hydroxylated monoclinic HfO2(-111), with 2.3 terminal OH and 2.3 bridging OH per nm², O atom (bonded to S, and to Hf of the surface; one of 2 alike) of intact adsorbed MeSO3H, coverage 0.76 per nm² | r2SCAN on r2SCAN+rVV10 geometries (remark: at best metastable, as a reacted form is lower) | Bader charge on O in the ground state: -1.33 e | Bader charge on O in the core-hole state, including the charge of the hole: -0.76 e | adsorbate Bader electron gain in the core-hole state (overstates charge transfer): 0.16
amorphous SiO2 with 4.1 OH groups/nm², surface O atom (bonded to Si, and to Xe of the adsorbate; accepting an H bond from O; 0.7 Å below the adsorbate-free surface's top heavy atom) beside reacted XeF2 (split into FXe (on O) and F (on Si)), surface coverage 0.69 nm⁻² | r2SCAN on r2SCAN+rVV10 geometries (remark: one small patch, and a learned potential made the glass; the surface is metastable, as it has a lower form; other products may be lower) | Bader charge on O in the ground state: -1.30 e | Bader charge on O in the core-hole state, including the charge of the hole: -0.81 e
bare amorphous InGaZnO4, surface O atom (bonded to 2 Ga, and to Zr of the adsorbate; 0.2 Å below the adsorbate-free surface's top heavy atom) beside intact adsorbed ZrCp(NMe2)3, coverage 0.86 per nm² | r2SCAN on r2SCAN+rVV10 geometries (remark: one small patch, and a learned potential made the glass; at best metastable, as a reacted form is lower) | Bader charge on O in the ground state: -1.30 e | Bader charge on O in the core-hole state, including the charge of the hole: -0.80 e
NiSi(010) (clean surface, Pnma indexing, b = shortest axis), O atom (bonded to C and Si, and to Si of the surface) of intact adsorbed SiMe3(OMe), surface coverage 0.89 nm⁻² | r2SCAN on r2SCAN+rVV10 geometries (remark: the thin slab distorts; the surface is metastable, as it has a lower form) | Bader charge on O in the ground state: -1.46 e | Bader charge on O in the core-hole state, including the charge of the hole: -0.89 e | adsorbate Bader electron gain in the core-hole state (overstates charge transfer): 0.34
α-Al2O3 (R-3c), Ru_i center, charge -2, atom: O with 4 Al at 1.80 to 2.33 Å, 1 Ru at 2.03 Å and 2 O at 2.20 to 2.28 Å, part of the defect | DFT (r2SCAN) | ground-state Bader charge of O: -1.55 e | change in O Bader charge relative to the perfect crystal: 0.12 e
added oxygen atom in amorphous TiSi, 1.94, 1.98, 1.99 and 2.02 Å from four nearby titanium atoms, at one cell's lowest-energy site | DFT (r2SCAN) (remark: a learned potential made the glass) | Bader effective charge of O: -1.32 e | O partial volume (approx.): 9.0 Å3 | maximum host-atom displacement d_max (found for titanium): 0.52 Å
amorphous Si3N4 with areal densities of 4.3 × 10¹⁴ NH2/cm² and 4.3 × 10¹⁴ NH/cm², O atom (in C5HF6O2, which has no bond to the surface; bonded to C; accepting an H bond from N; one of 2 alike) of reacted hexafluoroacetylacetone (enol) (split into C5HF6O2 (with no bond to the surface) and H (on N)), surface coverage 0.86 nm⁻² | r2SCAN on r2SCAN+rVV10 geometries (remark: one small patch, and a learned potential made the glass; the surface is metastable, as it has a lower form; other products may be lower) | Bader charge on O in the ground state: -1.19 e | Bader charge on O in the core-hole state, including the charge of the hole: -0.72 e | adsorbate Bader electron gain in the core-hole state (overstates charge transfer): 0.09 | full span of initial-state O 1s XPS shifts within the set of like atoms (highest − lowest): 0.12 eV
bare Mo(110), O atom (in C4O4W; bonded to C and W) of the adsorbed product of the step W(CO)5* → W(CO)4* + CO* (earlier: W(CO)6 dissociates at its bond to CO), coverage 0.89 per nm² | r2SCAN on r2SCAN+rVV10 geometries (remark: the product may have lower forms) | Bader charge on O in the ground state: -1.13 e | Bader charge on O in the core-hole state, including the charge of the hole: -0.74 e | adsorbate Bader electron gain in the core-hole state (overstates charge transfer): 0.98
bare anatase TiO2(101), surface O atom (bonded to Ti, and to Mo of the adsorbate; 1.1 Å above the adsorbate-free surface's top heavy atom) beside the adsorbed product of the step MoO2Cl* → MoO2* + Cl* (earlier: MoO2Cl2 dissociates at its bond to Cl), coverage 0.86 per nm² | r2SCAN on r2SCAN+rVV10 geometries (remark: the product may have lower forms) | Bader charge on O in the ground state: -1.00 e | Bader charge on O in the core-hole state, including the charge of the hole: -0.66 e
wurtzite OZn, substitutional vanadium on the Zn site, charge +3, atom: O with 1 V at 1.74 Å and 3 Zn at 2.19 Å, 1.7 Å from the defect | DFT (r2SCAN) | ground-state Bader charge of O: -1.11 e | change in O Bader charge relative to the perfect crystal: 0.16 e
rutile O2Sn, Ga_Sn–Nb_Sn, charge 0, atom: O with 1 Nb at 1.92 Å, 1 Sn at 2.09 Å and 1 Ga at 2.17 Å, 1.9 Å from the defect | DFT (r2SCAN) | ground-state Bader charge of O: -1.22 e | change in O Bader charge relative to the perfect crystal: 0.07 e
β-Ga2O3, Ca_Ga center, defect charge -1, Ga site with CN = 6, host d(Ga–O) = 1.94–2.07 Å | DFT (r2SCAN) | average Bader charge of 3 O atoms 2.2 Å from the defect center: -1.33 e | average Bader charge of 3 O atoms 2.3 Å from the defect center: -1.32 e | average Bader charge of 2 Ga atoms 3.1 Å from the defect center: 2.00 e | average Bader charge of 2 Ga atoms 3.2 Å from the defect center: 2.00 e | Bader atomic charge at a single O site (distance to defect centre: 3.2 Å): -1.30 e | average Bader charge of 3 Ga atoms 3.3 Å from the defect center: 1.90 e
orthorhombic Hf0.5Zr0.5O2 sandwiched between W(001) electrodes with 6.0 additional O atoms/nm², O atom (bonded to 1 Al at 1.82 Å, 1 W at 2.13 Å and 1 Zr at 2.18 Å; bonded to the added Al; 2.0 Å into the orthorhombic Hf0.5Zr0.5O2 from the electrode's outer plane that the polarization points towards) at Al on Zr's site (3.1 Å into the orthorhombic Hf0.5Zr0.5O2 from the electrode's outer plane that the polarization points towards) in a stack | DFT (r2SCAN) (remark: one small model of the interface; the stack has a lower, rebuilt form) | Bader charge on O in the ground state: -1.43 e | increase in electron population on the core-hole atom from states within about 1 eV of the Fermi energy: -0.02
O4SiZr (I41/amd), v_Si center, charge -4, atom: O with 2 Zr at 1.90 to 2.01 Å, 1.8 Å from the defect | DFT (r2SCAN) | ground-state Bader charge of O: -1.16 e | change in O Bader charge relative to the perfect crystal: 0.32 e
bixbyite In2O3, Hg_In center, charge -1, on the In site with 6 O at 2.13 to 2.23 Å, atom: O with 3 In at 2.09 to 2.17 Å and 1 Hg at 2.41 Å, 2.4 Å from the defect | DFT (r2SCAN) | ground-state Bader charge of O: -1.24 e | change in O Bader charge relative to the perfect crystal: 0.05 e
Si(100)-2×1 surface saturated with H–Si–Si–NH2 dimers, all oriented the same way within a row, O atom (bonded to 2 Si of the surface) of reacted MoO2Cl2 (split into Cl2MoO (on N) and O (on Si)), surface coverage 0.85 nm⁻² | r2SCAN on r2SCAN+rVV10 geometries (remark: other products may be lower) | Bader charge on O in the ground state: -1.64 e | Bader charge on O in the core-hole state, including the charge of the hole: -0.98 e | adsorbate Bader electron gain in the core-hole state (overstates charge transfer): 0.20